DFT results

Within r2SCAN, the strontium copper selenide SrCu2Se2 (space group Pnma) is found to have a ΔEf of -1.0 eV per atom.

Within vdW-DF-cx, zirconium triselenide (ZrSe3) (space group P2_1/m) is found to have a ΔEf of -1.1 eV per atom.

Lu5In3 (space group P63/mcm) was studied in PBE, where its ΔEf equals -0.3 eV per atom.

Within r2SCAN, NpSbTe (space group P4/nmm) is found to have a ΔEf of -1.2 eV per atom.

Mo2SCl2 (space group Cmcm) was studied in r2SCAN+rVV10, where its ΔEf equals -1.1 eV per atom.

the potassium thorium silicide KTh2Si6 (space group P6/mmm) was studied in PBE, where its ΔEf equals -0.3 eV per atom.

Sc2ZrNi2 intermetallic (space group R-3) was studied in r2SCAN, where its ΔEf equals -0.3 eV per atom.

AlGeSe (space group R-3m) was studied in r2SCAN+D4, where its ΔEf equals -0.6 eV per atom.

RhPb2 intermetallic (space group I4/mcm) was studied in PBE, where its ΔEf equals -0.1 eV per atom.

Within r2SCAN, ordered Sr0.2Ca0.8O (space group R-3m) is found to have a ΔEf of -3.2 eV per atom.

Within r2SCAN, SnCa2Ba2SbF (space group Cmcm) is found to have a ΔEf of -1.7 eV per atom.

GeI2 (space group R-3m) was studied in r2SCAN+rVV10, where its ΔEf equals -0.3 eV per atom. When GeI2 (P-3m1) is measured, the formation enthalpy is -92 kJ/mol, or -0.318 eV/atom (298 K).

Within PBE, Y2Os intermetallic (space group I4/mcm) is found to have a ΔEf of -0.2 eV per atom.

Within r2SCAN+rVV10, the nickel niobium selenide NiNb2Se6 (space group P-3m1) is found to have a ΔEf of -0.8 eV per atom.

Heusler ZnCo2Ge was studied in r2SCAN, where its ΔEf equals 0.0 eV per atom.

the calcium samarium palladium antimonide CaSm4Pd2Sb (space group I4/mcm) was studied in r2SCAN, where its ΔEf equals -0.8 eV per atom.